Simulation summary

Calculations on ZrO<sub>2</sub>:Ti (Pca2₁, Ti on 9.38% of cation sites) (fully relaxed, single Zr<sub>29</sub>Ti<sub>3</sub>O<sub>64</sub> SQS) with PBEsol (remark: not checked against measurements) yield a cell parameter a of 5.257 angstrom, a b-axis length of 5.020 angstrom and a unit-cell dimension along the c axis of 5.052 angstrom.
With PBEsol, we obtain for wurtzite Al0.75Sc0.25N with Zr on 6.25% of the cation sites and compensating vacancies on 2.08% of the cation sites ((0001) film at -3% biaxial strain, one quasi-random Al32Sc12Zr3N48 cell) (remark: not checked against measurements) a cell parameter a of 3.185 angstrom and a unit-cell dimension along the c axis of 5.090 angstrom.
With LDA, we obtain for Ga<sub>0.75</sub>Sc<sub>0.25</sub>N:B (4.17 cat%), layered hexagonal structure with the layers fixed flat (fully relaxed, single Ga<sub>34</sub>Sc<sub>12</sub>B<sub>2</sub>N<sub>48</sub> SQS) (remark: not checked against measurements) a cell parameter a of 3.339 angstrom and a unit-cell dimension along the c axis of 4.614 angstrom.
Calculations on B2 AuMg with PBEsol yield a unit-cell edge length a of 3.2582 angstrom. In the lab, AuMg (Pm-3m) shows a = 3.26 Å (CsCl type).